- corrosive sublimate (Pnma, #62), (100) biaxial strain, ε = +3%: PET-OMat-S+D3(BJ) (machine-learned potential) strain energy 3.287 meV/atom, average in-plane stress (σ_xx + σ_yy)/2 (tensile > 0) 0.566 GPa
- NaFeAlH6 (P312, #149), (0001) biaxial strain, ε = +1.5%: HSE06 hybrid DFT calculated band gap E_g 3.5 eV